Simulation summary

cubic BN, B-site Ti, charge -1, spin 1, about Td symmetry, nucleus: B with 4 N at 1.53 to 1.57 Å, 5.13 Å from the atom with the most spin, mean of 12 alike by DD-PBE0 on HSE06 geometries => isotropic ¹¹B hyperfine coupling a 0.25 MHz, axial ¹¹B hyperfine coupling b (A∥ = a + 2b) 0.15 MHz, quadrupole coupling eQVzz/h of ¹¹B -0.26 MHz, net spin on the atom (in its Voronoi cell) 0.001 electrons